DFT results

CaMgSc4In6 intermetallic [C2/m]
functional: HSE06
volume: 23 Å³ per atom